DFT results

With DFT-r2SCAN, we obtain for monoclinic Ni2Cu3Au4 intermetallic (space group C2/m, no. 12) an optical absorption per unit volume of a small spherical particle in water between 400 and 700 nm of 20 μm²/μm³ and an optical absorption per unit volume of a small spherical particle in water between 700 and 1350 nm of 4.7 μm²/μm³. With DFT-r2SCAN, we obtain for Np2ONS (space group P3m1) a principal EFG component Vzz at the O site of 0.21 ×10²¹ V/m², a η of the EFG at O of 0.00, an O quadrupolar coupling magnitude of 0.132 MHz, a highest NQR transition frequency for O of 0.039 MHz, a principal EFG component Vzz at the N site of -0.51 ×10²¹ V/m² and a η of the EFG at N of 0.00. With DFT-r2SCAN, we obtain for tetragonal NbFeRh6 intermetallic (space group P4/mmm, no. 123) a total magnetic moment per atom of 0.5 Bohr magnetons per atom. With DFT-r2SCAN, we obtain for Y2ScGa (space group P4/mmm) a total magnetic moment per atom of 0.0 Bohr magnetons per atom. With r²SCAN+rVV10, we obtain for monoclinic C6H13FO5 (space group P21, no. 4) a conduction-band effective mass of 3.20 m₀. With r²SCAN+rVV10, we obtain for triclinic C17H14N2O (space group P-1, no. 2) a compression modulus of 12 GPa. Calculations on tetragonal thallium strontium manganese oxide TlSr2MnO5 (space group P4/mmm, no. 123) with r²SCAN+U yield an E above hull of 41 meV per atom, a calculated density of 6.90 g/cm³ and a formation energy with SOC of -2.272 eV atom⁻¹. Calculations on hexagonal titanium copper gold nitride Ti4CuAuN2 (space group P-6m2, no. 187) with DFT-r2SCAN yield a NN Ti–N separation of 2.07 angstrom, a NN Ti–Cu separation of 2.71 angstrom and a NN Ti–Au separation of 2.84 angstrom. With DFT-r2SCAN, we obtain for UPdGa5 (space group P4/mmm) a uranium 6d density of states at the Fermi energy per eV per uranium atom of 0.36, a uranium 5f density of states at the Fermi energy per eV per uranium atom of 1.23, a palladium 4d density of states at the Fermi energy per eV per palladium atom of 0.18, a gallium 4s density of states at the Fermi energy per eV per gallium atom of 0.034 and a gallium 4p density of states at the Fermi energy per eV per gallium atom of 0.19. Calculations on orthorhombic Y3Ni2Al9 intermetallic (space group Immm, no. 71) with DFT-r2SCAN yield a color coordinate L* of 78, a redness (a*) of -1, a yellowness (b*) of 2 and a CIELAB chroma of 2. Calculations on tetragonal calcium chromium nickel arsenide CaCrNiAs2 (space group I-4m2, no. 119) with DFT-r2SCAN yield a modulus of rigidity (G) of 24.0 GPa, a Young's modulus of 64.7 GPa, a Poisson's ratio of 0.35, a calculated density of 5.47 g/cm³, a bulk modulus under hydrostatic loading of 67.9 GPa and a universal anisotropy factor AU of 3.1. Calculations on monoclinic lithium cadmium chloride LiCdCl3 (space group P21/m, no. 11) with r²SCAN+rVV10 shifted to the HSE06 gap yield a direct-transition absorption onset at α = 1 × 10⁴ cm⁻¹ of 5.41 eV, a theoretical absorption onset relative to the band gap of 0.20 eV, a direct-transition absorption onset at α = 10 × 10⁴ cm⁻¹ of 6.03 eV, an absorption coefficient at 589 nm from direct transitions of 0.00 per μm and an ideal solar conversion efficiency of a 0.5 micron thick PV cell without phonon-assisted absorption of 0.0 %.